Calculations on Ni1 Rh3 (P4/mmm) with r2SCAN meta-GGA yield a calculated energy band gap of 0.00 eV.

Calculations on Ca1 K2 O8 Zr3 (R3m) with r2SCAN meta-GGA yield an energy spacing of the two uppermost valence bands of 0.00 eV.